Simulation summary

Formula; Symmetry; Method; Mean atomic volume [A^3/atom]
orthorhombic GaTaSi; Fdd2; r2SCAN; 15.3